Computed values

formula & case & theory & remark & Arrhenius activation energy E_a,des for desorption of the intact molecule, T = 250 °C [eV] & lg(k_des/s⁻¹), molecular desorption, T = 150 °C & lg(k_des/s⁻¹), molecular desorption, T = 250 °C & lg(k_des/s⁻¹), molecular desorption, T = 350 °C \\
\hline
SiOCH, modeled as methylated amorphous SiO2 with 2.8 Si-CH3 and 1.4 OH per nm² & RuO4 adsorbed on a full inhibitor layer of bis(dimethylamino)dimethylsilane (bound by SiMe2(NMe2)2 + H* → SiC4H12N* + C2H7N; 0.7 per nm²), 1.45 nm² cell & transition-state theory on rev-vdW-DF2//r2SCAN+rVV10 & not checked against measurements; one patch of a glass that a learned potential made; the slab may have a lower form; with estimated vibrations & 0.29 & 11.9 & 12.6 & 13.0 \\